Computed values

crystal	symmetry	case	method	remark	result
In₂AlN₂As	P3m1	-1% biaxial strain in the (0001) plane	GAM	doubtful	energy relative to the unstrained cell 1.892 meV/atom
Cu₂CdSiS₄	Pmn2₁	+1.5% biaxial strain in the (010) plane, other dimensions held	SevenNet-l3i5 (machine-learned potential)	-	energy relative to the unstrained cell 4.355 meV/atom; mean in-plane stress, positive in tension 2.307 GPa
AlGa₃AsSb₃	P3m1	+1% biaxial strain in the (0001) plane	PET-OMat-S (machine-learned potential)	-	energy relative to the unstrained cell 1.828 meV/atom; mean in-plane stress, positive in tension 1.024 GPa
Sc₂Hf₂CoIrCu₂	P4̄m2	+4.5% biaxial strain in the (100) plane, other dimensions held	PET-OMat-S (machine-learned potential)	-	energy relative to the unstrained cell 56.89 meV/atom; mean in-plane stress, positive in tension 10.98 GPa
L12 TaCo₃	-	+0.75% shear strain between [001] and [110]	EAM (force field)	-	energy relative to the unstrained cell 0.249 meV/atom; shear stress 0.862 GPa
Ca₄GeTe₂S₃	C2	-1.6% uniaxial strain along [100]	SevenNet-l3i5 (machine-learned potential)	-	energy relative to the unstrained cell 1.402 meV/atom; uniaxial stress, positive in tension -1.044 GPa
BiOF	R-3m	+4.5% shear strain between [1-100] and [0001]	r2SCAN+D3(BJ)	-	energy relative to the unstrained cell 3.346 meV/atom; shear stress 1.570 GPa
Ca2Ti2SnO8	C2/m	+1.5% uniaxial strain along [001]	rigid-ion Morse (force field)	-	energy relative to the unstrained cell 1.943 meV/atom; uniaxial stress, positive in tension 3.121 GPa
Na₆AsPS₈	Pm	-2% uniaxial strain along [001]	DFT-PBEsol	-	energy relative to the unstrained cell 0.493 meV/atom; uniaxial stress, positive in tension -0.272 GPa
SiO2	Cc	+0.75% biaxial strain in the (001) plane	DFT (r2SCAN)	-	energy relative to the unstrained cell 0.078 meV/atom; mean in-plane stress, positive in tension 0.452 GPa
CoB	Pnma	+3% shear strain between [100] and [010]	DFT-PBEsol	-	energy relative to the unstrained cell 3.784 meV/atom; shear stress 5.389 GPa
YCrFeCoC	Pmmm	-4.5% biaxial strain in the (001) plane	DFT (LDA)	doubtful	energy relative to the unstrained cell 71.74 meV/atom; mean in-plane stress, positive in tension -22.80 GPa
In₄PbGe₃Te₄	Pm	+0.75% biaxial strain in the (001) plane	HSE06+D3(BJ)	-	energy relative to the unstrained cell 0.634 meV/atom; mean in-plane stress, positive in tension 0.327 GPa
α-GeSe	Pnma	-3% biaxial strain in the (001) plane	r2SCAN+rVV10	-	energy relative to the unstrained cell 7.701 meV/atom; mean in-plane stress, positive in tension -1.846 GPa
ordered Si₀.₅Sn₀.₅	P6₃mc	+2% biaxial strain in the (0001) plane	WC	-	energy relative to the unstrained cell 9.277 meV/atom; mean in-plane stress, positive in tension 2.561 GPa
Li₅NBr₂	Immm	+3% biaxial strain in the (001) plane, other dimensions held	MACE-MPA-0 (machine-learned potential)	-	energy relative to the unstrained cell 6.710 meV/atom; mean in-plane stress, positive in tension 1.935 GPa
Ba3ZrTi2O9	Pmm2	+2% biaxial strain in the (010) plane	DFT-PBEsol	-	energy relative to the unstrained cell 7.821 meV/atom; mean in-plane stress, positive in tension 4.705 GPa
LaRhPdSbAs	P4/nmm	-4.5% biaxial strain in the (001) plane	PET-OMat-S (machine-learned potential)	-	energy relative to the unstrained cell 37.53 meV/atom; mean in-plane stress, positive in tension -6.331 GPa
MgGa₂SnN₄	Pmm2	-3.6% uniaxial strain along [010]	DFT-PBEsol	-	energy relative to the unstrained cell 11.26 meV/atom; uniaxial stress, positive in tension -8.016 GPa
Fe₇InN₂	Fm3̄m	-0.75% biaxial strain in the (001) plane	PET-OMat-S (machine-learned potential)	-	energy relative to the unstrained cell 1.145 meV/atom; mean in-plane stress, positive in tension -2.226 GPa
Pd₂₀AgAu₃	I4/mmm	+2.4% uniaxial strain along [110], other dimensions held	EAM (force field)	-	energy relative to the unstrained cell 5.476 meV/atom; uniaxial stress, positive in tension 4.666 GPa
cubic tin(II) telluride	-	-0.8% uniaxial strain along [001]	DFT (r2SCAN)	-	energy relative to the unstrained cell 0.863 meV/atom; uniaxial stress, positive in tension -1.063 GPa
Pd₄CuIn₅	P3m1	+1% biaxial strain in the (0001) plane	PET-MAD-S 1.6 (machine-learned potential)	-	energy relative to the unstrained cell 0.629 meV/atom; mean in-plane stress, positive in tension 0.533 GPa
Ru₇Rh₂Ni	P3m1	-1.5% biaxial strain in the (0001) plane	MACE-MPA-0 (machine-learned potential)	-	energy relative to the unstrained cell 13.92 meV/atom; mean in-plane stress, positive in tension -11.24 GPa
Cd2As3I	C2/c	+2% biaxial strain in the (010) plane	PET-OMAD-S+D3(BJ) (machine-learned potential)	-	energy relative to the unstrained cell 3.625 meV/atom; mean in-plane stress, positive in tension 1.177 GPa
Ir₈Ni	I4/mmm	+1% biaxial strain in the (110) plane	GFN1-xTB (tight binding)	-	energy relative to the unstrained cell 2.159 meV/atom; mean in-plane stress, positive in tension 2.109 GPa
Na₂Se₅	C2/m	+2.25% shear strain between [001] and [010]	MACE-MPA-0 (machine-learned potential)	-	energy relative to the unstrained cell 0.275 meV/atom; shear stress 0.147 GPa
trifluoromethyl iodide	Cmc2₁	+1.5% biaxial strain in the (010) plane	rev-vdW-DF2	-	energy relative to the unstrained cell 0.233 meV/atom; mean in-plane stress, positive in tension 0.162 GPa
B19 TiAu	Pmma	-1.5% uniaxial strain along [010]	PET-OMat-S (machine-learned potential)	-	energy relative to the unstrained cell 0.609 meV/atom; uniaxial stress, positive in tension -0.758 GPa
ordered Rb₀.₅Na₂.₅As	Immm	+1% biaxial strain in the (010) plane	DFT-PBEsol	-	energy relative to the unstrained cell 0.356 meV/atom; mean in-plane stress, positive in tension 0.327 GPa
CsCuAs	C2/m	-0.5% biaxial strain in the (100) plane	DFT-PBEsol	doubtful: the k-mesh, or the interpolation on it, may be too coarse	energy relative to the unstrained cell 0.369 meV/atom; mean in-plane stress, positive in tension -0.297 GPa
Ge2SeTe	Cm	+3% biaxial strain in the (001) plane, other dimensions held	SevenNet-0 (machine-learned potential)	-	energy relative to the unstrained cell 8.101 meV/atom; mean in-plane stress, positive in tension 1.503 GPa